Computed values

An F atom (bonded to Ga of the surface) of reacted XeF2 (split into Xe (with no bond to the surface), F (on Ga) and F (on As)) on pristine GaAs (110) facet (adsorbed at an areal density of 0.74/nm²) was studied in PBEsol ΔSCF on r²SCAN+rVV10 geometries (remark: not checked against measurements; other products may be lower), where its F 1s core-level shift (CLS) from the line of F bound to Xe in gas-phase XeF$_{2}$ equals -3.25 eV. The (N$_{\mathrm{O}}$ + P$_{\mathrm{Si}}$) complex in zircon (ZrSiO$_{4}$) (charge -1, spin 1/2, about C1 symmetry, nucleus: N with 1 P at 1.56 Å and 2 Zr at 2.11 to 2.21 Å, part of the defect, 4.37 Å from the atom with the most spin) was studied in PBEsol on HSE06 geometries (remark: this charge is never the stable one), where its isotropic hyperfine parameter A$_{iso}$ of ¹⁴N equals 0.57 MHz, its nitrogen-14 anisotropic hyperfine parameter (A∥ − a)/2 equals 0.04 MHz, its quadrupolar coupling constant C$_{Q}$ for nitrogen-14 equals 1.30 MHz and its site spin magnetisation (Voronoi-cell integration) equals 0.001 electrons. Within RPBE, a single Cu adatom on Zn(0001) (remark: the same calculation in r2SCAN+rVV10 missed its lab check on barriers) is found to have an E$_{d}$ (hopping, easiest direction) of 0.059 eV and an activation energy for adatom exchange with a surface atom of 0.323 eV. one hydrogen atom adsorbed on a 1T-phase PtS$_{2}$ monolayer was studied in transition-state theory on PBEsol (remark: the same calculation in r2SCAN+rVV10 missed its lab check on barriers; the prefactor is assumed, and may be tenfold off), where its adatom hop rate per path along the easy diffusion direction at 25 °C equals 63000 s⁻¹, its adatom hop rate per path along the easy diffusion direction at 100 °C equals 3.2e+06 s⁻¹, its adatom hop rate per path along the easy diffusion direction at 250 °C equals 3e+08 s⁻¹ and its adatom hop rate per path along the easy diffusion direction at 400 °C equals 4e+09 s⁻¹. Within LAK on r²SCAN geometries, α-phase Ga$_{2}$O$_{3}$ (space group R-3c) with 6.25% of the Ga atoms replaced by Ce (2.6×10²¹ cm⁻³) (periodically doped with neutral impurities, r2SCAN cell parameters from before doping, excluding SOC) (remark: not checked against measurements; dopant states pin the Fermi level, so the carrier count is an estimate) is found to have a VBM energy of the doped crystal relative to the pristine VBM, after alignment at the host cores of -0.064 eV, a spectral weight P$_{Km}$(k) of the valence band edge state of 79 %, a projection of the VBM state onto Ce of 3.7 %, an exchange splitting of the valence band maximum (minority minus majority spin) of -0.003 eV, an energy shift of the bottom of the conduction band on doping, with the cores of the host atoms lined up of 0.256 eV and a spectral weight retained by the conduction band edge of 77 %. the decomposition of surface-bound SiH$_{2}$Cl$_{2}$ to surface-bound SiHCl$_{2}$ and H on Si-terminated IrSi(011) (b < a < c) bearing an F precoverage of 5.1 per nm² (lateral cell area: 1.57 nm²) was studied in harmonic transition-state theory on RPBE//rev-vdW-DF2 (remark: any barrier to entering the layer is left out), where its log10(s$_{r}$) at 300 °C, with s$_{r}$ the reactive sticking coefficient without blocking by the layer equals -8.7. The band of the bend of OH bonded to Sn (mixed with the Si-O stretch of OH bonded to Si; motion of the slab's own bonds; the higher in wavenumber of 2 such; one mode per cell) at the reacting site before the step Sn-O-H* + HfCl4 → Sn-O-HfCl3* + HCl (earlier: SnCl4 binds at O-H and loses Cl as HCl, then H2O replaces the grafted group's Cl with OH, releasing HCl (three times)) on α-cristobalite SiO2(101) with 4.9 single silanols per nm² (1.6 nm² cell) was studied in r²SCAN+rVV10 (remark: not checked against measurements), where its IR band intensity per simulation cell (electric field along the surface normal) equals 28 km/mol. The (Mg$_{\mathrm{Hf}}$ + Ti$_{\mathrm{Hf}}$) complex in polar orthorhombic hafnia in Pca2$_{1}$ (charge -1, spin 1/2, about C1 symmetry, nucleus: O with 2 Hf at 2.00 to 2.08 Å and 1 Mg at 2.14 Å, 2.66 Å from the atom with the most spin) was studied in HSE06 (remark: this charge is never the stable one; the electron may be partly the host's own), where its a$_{iso}$(¹⁷O) equals -7.07 MHz, its ¹⁷O anisotropic HFCC A$_{aniso}$ (A∥ = A$_{iso}$ + 2A_aniso) equals -7.01 MHz, its e²qQ/h for ¹⁷O equals -1.19 MHz, its asymmetry parameter of the electric-field-gradient (EFG) tensor equals 0.55, its site spin magnetisation (Voronoi-cell integration) equals 0.039 electrons and its PAW-sphere s spin population of the atom equals 0.001 electrons. the wet-etch step in which HF in water breaks the Si-O bond of the SiO$_{2}$ cluster model Si(OH)F$_{2}$-OSiH$_{3}$ (2 extra explicit H2O, [etchant] = 1 M, associative pathway) was studied in ωB97M-V/C-PCM//B3LYP-D4 (remark: this method missed its lab check), where its effective activation Gibbs energy at 25 °C (maximum rise above the lowest preceding minimum, reactants included) equals 47.9 kJ mol⁻¹ and its log10(k$_{Eyring}$/s⁻¹) per bond at 25 °C with 1 mol/L etchant equals 4.4. Within r2SCAN, an added Pd atom in nickel monosilicide in Pnma (occupying a Ni site after displacing its Ni atom) is found to have a q$_{Bader}$(Pd) of -0.70 e, a local magnetic moment on Pd of 0 μ_B, a trace of the relaxation volume tensor of 18.7 Å³, a minimum Pd-Si distance of 2.34 Å and a minimum Pd-Ni distance of 2.54 Å. Within RPBE at r²SCAN's lattice, interstitial H next to interstitial H in BN in F-43m (charge 0, C3v symmetry) is found to have a length of the defect's H-N bond of 0.993 Å, a H···N distance to the nearest acceptor faced by the defect's H nearest to N of 2.027 Å and a minimum H-B bond distance at the defect site of 1.102 Å. An In atom (bonded to 6 O; 2.49 Å from the defect) at interstitial H (charge -1; as a hydroxyl; nearest metals In at 2.5 Å, In at 2.5 Å, Zn at 2.5 Å, In at 2.6 Å and In at 2.7 Å) in amorphous phase of In-Ga-Zn-O with 5:1:3 cation stoichiometry was studied in HSE06 on r²SCAN geometries (remark: such values missed their lab check, which had only other elements; a learned potential made the glass; it may ionize in a larger cell; metals trap two of the electrons, and in HSE06 such forms are almost never as stable as charge +1; includes a lasting rearrangement of the glass), where its ¹¹⁵In NQCC (C_Q) equals 113 MHz. The (Zn$_{\mathrm{Pt}}$ + V$_{\mathrm{Pt}}$) complex in platinum (in the lowest-energy configuration along its migration path) was studied in RPBE (remark: a rival form or path lies close; the same calculation in PBEsol missed its lab check), where its trace of the relaxation volume tensor equals -8.6 Å³. Within rev-vdW-DF2//r²SCAN+rVV10, the reaction Zr* + 4 F* + NH3(g) → Zr vacancy + ZrF4(NH3)(g) at a top Zr atom (originally bonded to 6 F; already out on the surface, 6.4 Å from its lattice site) on surface-fluorinated monoclinic ZrO$_{2}$($\bar{1}$11) (F coverage: 18.0 atoms/nm²) (with surface reconstruction, 1.33 nm² surface cell) (remark: not checked against measurements; the surface has many rebuilt forms, and lower ones may exist; the surface is metastable, as it has a lower form) is found to have an overall reaction energy per atom removed of 1.08 eV. Within r²SCAN+rVV10, the band of the C-C stretch of CH bonded to two C and Pt (mixed with the bend of CH bonded to two C and Pt; antisymmetric deformation of CH3 bonded to Pt; the highest in wavenumber of 4 such; one mode per cell) at the reacting site after the step Pt(MeCp)Me3 → C9H15Pt* + H* (Pt(MeCp)Me3 dissociates at a C-H bond of the ring's methyl) on (2×2)-O/Ru(0001), 0.25 ML in hcp hollow sites (A$_{cell}$ = 1.0 nm²) (remark: not checked against measurements; the product may have lower forms) is found to have an IR band intensity per simulation cell (electric field along the surface normal) of 0.6 km/mol. The (P$_{\mathrm{Si}}$ + V$_{\mathrm{Hf}}$) complex in zircon-type hafnium silicate (lowest formation energy configuration for each q) was studied in HSE06 (remark: not checked against measurements), where its relaxation volume in charge state -3 with the Fermi level at the valence band maximum equals 8.8 Å³, its relaxation volume ΔV$_{rel}$ of the -3 charge state, Fermi energy at the conduction band edge equals -3.0 Å³, its slope of defect formation energy vs. (001) biaxial tensile strain, charge state -3, Fermi level at VBM equals -157 meV/%, its rate of change of the formation energy with uniaxial-stress tensile strain along [100], q = -3, Fermi energy at the valence band edge, lowest value over orientations equals -98 meV/% and its maximum strain derivative of the defect formation energy over orientations, uniaxial tension along [100], charge state -3, Fermi level at the VBM equals -51 meV/%. Within HSE06-D3(BJ), the band of the scissor of NH2 bonded to Si (3 modes per cell) at the reacting site before the step N-H* + RuCp2 → N-Ru(C5H5)* + CpH on β-Si$_{3}$N$_{4}$(0001) (NH$_{2}$: 6.0 nm⁻², NH: 6.0 nm⁻²) (A$_{cell}$ = 1.5 nm²) (remark: not checked against measurements) is found to have an IR band intensity per simulation cell (electric field along the surface normal) of 96 km/mol. Within r2SCAN, Pt on Ge's site in diamond-cubic Ge in Fd-3m (in its lowest form at each charge) (remark: the spin is unsure) is found to have a (0/−) acceptor level above the valence band of 0.37 eV, a pressure coefficient of the energy separation from the VBM up to the (0/-1) level of 8 meV/GPa and a shift per unit pressure of the (0/-1) trap depth measured from the conduction band edge, E$_{C}$ − E$_{T}$ of 38 meV/GPa. As measured, Ge (Fd-3m) has a defect level above the valence band of 0.04 eV (for Pt, acceptor). The (V$_{\mathrm{Te}}$ + V$_{\mathrm{Te}}$) complex in zinc telluride (lowest formation energy configuration for each q) was studied in HSE06 (remark: it may have changed its form; not checked against measurements), where its change in defect formation energy at +2% biaxial strain in the (001) plane, most favorable orientation, charge state 0 equals 4 meV. Within LAK with a full core hole on r²SCAN geometries, an O atom (neighbours In at 2.09 Å (which has 4 O), In at 2.17 Å (6 O), In at 2.24 Å (6 O), In at 2.31 Å (6 O)) in amorphous indium-zinc oxide (2:1 In:Zn) (defect-free, melt-quenched sample 1, broadened by 1 eV, energy scale aligned to the experimental peak of ZnO) (remark: not checked against measurements; a learned potential made the glass) is found to have a maximum cross-section σ$_{max}$ of the 1st of 2 O K-edge absorption peaks of 0.91 Mb and an O K-edge XAS intensity at the top of peak 2 of 2 (as a cross section) of 0.86 Mb. Within r²SCAN on r²SCAN+rVV10 geometries, the reaction Si-O + H2S → Si-SH + H-O of one molecule with one Si-O bond in borophosphosilicate glass with three B and two P to 14 Si (modelled as Si28B6P4O75) (at the bond with the lowest transition state found) (remark: barely checked against measurements; the glass is a bond-switching model; probably about 0.2 eV too low, to judge by coupled cluster on molecules) is found to have a barrier to reaction from the molecule's energetically most favourable state beside the bond of 1.23 eV. The point defect Au$_{\mathrm{i}}$ in 4H-silicon carbide (4H polytype, charge 0, spin 1/2, about C1 symmetry, nucleus: C with 3 Si at 1.81 to 1.90 Å and 1 Au at 2.01 Å, 2.43 Å from the atom with the most spin) was studied in DD-PBE0 on HSE06 geometries (remark: this charge is never the stable one), where its isotropic HFCC for ¹³C equals 21.9 MHz, its ¹³C anisotropic hyperfine parameter b (A∥ = a + 2b) equals 7.34 MHz and its site spin magnetisation (Voronoi-cell integration) equals 0.071 electrons. GaInSeTe$_{2}$ monolayer (α-In$_{2}$Se$_{3}$ type, Te-Ga-Se-In-Te bottom to top) (reversed form, fourfold metal above, in the cell of the polar form with fourfold metal below) was studied in r²SCAN+rVV10 (remark: not checked against measurements; the gap closes away from the polar form, so it's sensitive to the k-mesh; the reversed form is unstable), where its relative energy with respect to the polar structure equals 550.70 meV per 5-atom cell. Within HISS, an O vacancy with added F near the interface of Al2O3 on 4H-SiC(0001) (0.8 Å into the amorphous Al2O3 from interface 1, the Si face, (0001), of 4H-SiC against Al2O3) (remark: one site in one model; includes a wider rearrangement of the stack; the same calculation in HSE06 missed its lab check) is found to have a defect level (+1/-1) above E$_{V}$ of 4H-SiC of 3.30 eV.